When a surface Ru atom (bonded to 6 Al and 4 Ru, and to O and Mo of the adsorbate; 0.1 Å below the adsorbate-free surface's top heavy atom) beside reacted MoO2Cl2 (split into Cl2MoO (on Al and Ru) and O (on Al and Ru)) on clean RuAl(110) (coverage 1.00 × 10¹⁴ cm⁻²) is calculated with RPBE ΔSCF on r2SCAN+rVV10 geometries (remark: its lab check passed, but had no case like this; other products may be lower), the Ru 3d5/2 binding energy shift relative to the substrate peak is 0.81 eV.